| Compound | Symmetry | Case | Method | Remark | Result |
|---|---|---|---|---|---|
| Cu₂Au₅In | I4/mmm | - | r2SCAN meta-GGA | - | bulk modulus 142 GPa |
| Pt₂Zr₅N₄ | P-3m1 | - | r2SCAN meta-GGA | - | volume 13.9 Å³ per atom |
| Pd₄AsSe₇ | P2₁ | - | r2SCAN meta-GGA | - | net moment 0.00 μB per atom |
| PrIrSi | P4/nmm | (001) surface | r2SCAN meta-GGA | 4f levels left out | ionization potential 2.56 eV |
| Cr₈Mn₄Si₂₃ | C2 | - | r2SCAN meta-GGA | - | volume 11.6 Å³ per atom |
| BiSb2O6 | C2/c | - | r2SCAN meta-GGA | - | energy of formation -1.51 eV per atom |
| LaBi7Fe6(BO3)14 | R-3 | - | HSE06 hybrid DFT | - | calculated band gap 3.25 eV |
| MgZn(CN₂)₂ | I2₁2₁2₁ | - | HSE06 hybrid DFT | - | calculated band gap 5.10 eV |
| Co₁₂Al₁₁P | C2/m | - | r2SCAN meta-GGA | - | calculated band gap 0.00 eV |
| PbGaF₇ | C2/m | - | r2SCAN+rVV10 | - | calculated band gap 2.53 eV |
| LiSn₄Se₈ (100) | F-43m | - | r2SCAN meta-GGA | - | surface energy 0.25 J/m² |
| Lu4Al2C5 | P2/m | - | r2SCAN meta-GGA | - | volume 14.3 Å³ per atom |